Simulation summary

SrCuO6I (P312, No. 149), uniaxial strain ε = +0.75% along [1-100]; r²SCAN+D4; largest spin moment on one atom 1.018 μB; energy relative to the unstrained cell 0.337 meV/atom; uniaxial stress, positive in tension 1.070 GPa
HfSSe (C2/m, No. 12); optPBE-vdW; volume 25.4 Å³ per atom
CdPbGe2P4 (I-4, No. 82); MS2; density of states within about 0.4 eV of the Fermi level 0.143 states/eV per atom
Pt5AlSn (P4/mmm, No. 123); r²SCAN+SOC; density of states within about 0.2 eV of the Fermi level 0.454 states/eV per atom